At the HSEsol level, neutral Si_Sn in ordered Si₀.₅Ge₀.₃₇₅Sn₀.₁₂₅ (P3m1) (supercell size: 32 atoms) shows a calculated widest gap in the density of states around E_F of 0.638 eV and a calculated energy separation between the highest filled and lowest empty states of 0.638 eV.
At the WC level, Cs1 Ge2 I6 K1 (R3m) shows an orientationally averaged effective hole mass (harmonic average) of 0.098 m_e.
At the PET-MAD-S 1.6 (machine-learned potential) level, neutral V_C (site 1 of 2) in C3 N1 Ti4 (R3̄m) (supercell size: 32 atoms, reference: pure elements) shows an E_form of 1.1 eV.
At the GGA-PBE level, a neutral Al interstitial in GaAl4As3Sb2 (Cm) (30-atom cell, from the pure elements) (remark: doubtful) shows an E_form of 2.4 eV.
At the PW91 level, TiNbB2 (Pmn21) shows an average DOS within approximately ±0.2 eV of the Fermi level of 0.389 states/eV per atom.
At the PET-OMAD-S (machine-learned potential) level, chalcopyrite cadmium tin arsenide shows an average volume per atom of 28 Å³/atom.
At the PET-MAD-S 1.6 (machine-learned potential) level, Ba4 Cs3 I12 Rb1 (Pm) shows a bulk modulus B_0 of 12 GPa.
At the GGA-PBEsol level, a neutral As vacancy in BaZnAsF (P4/nmm) (32-atom cell) shows a calculated widest gap in the density of states around E_F of 0.607 eV and a calculated energy separation between the highest filled and lowest empty states of 0.000 eV.
According to GGA-PBEsol, ordered Zn₀.₂₅Cd₀.₇₅O (P4̄3m) has a ρ_calc of 6.434 g/cm^3, a mean nearest-neighbour (NN) spacing of 2.062 Å, a lattice parameter a of 4.938 Å, a mean Zn–neighbor distance (4 nearest neighbors) of 1.981 Å and a mean Cd–neighbor distance (4 nearest neighbors) of 2.196 Å.
At the GGA-PBEsol level, the (110) surface of Heusler MnNi2Sb (Fm-3m) (8.4 Å film) shows a work function of 4.5 eV.
At the PBE+D3(BJ) level, neutral V_Mo in Mo1 S2 Te2 W1 (P3m1) (supercell size: 24 atoms, reference: pure elements) shows an E_form of 4.1 eV.
According to LDA, the (110) surface of rock-salt CaTe (Fm-3m) (11.1 Å film) has a calculated minimum direct band gap of 1.107 eV.
According to GGA-PBEsol, the (010) surface of MoGeSi (Cmmm) (8.1 Å film) (remark: doubtful: it includes the strain energy of another functional's geometry) has a surface energy γ of 2.0 J m-2.
At the PBE0@PBE level, a 6H-zinc sulfide(101̄0) slab (11.1 Å thick film) shows an ionization potential of 6.3 eV. Experiment gives ZnS (phase not stated) an ionisation energy of 7.5 eV.
According to GGA-PBE, a Cd1 Mg2 O4 Zn1(010) slab (Amm2) (16.0 Å thick film) has an ionization potential of 5.6 eV.
According to GGA-PBE, neutral V_Sr in scheelite strontium tungstate (I4₁/a) (supercell size: 24 atoms) has a net μ_spin per cell of 2 μB and a maximum site-projected spin moment of 0.157 μB.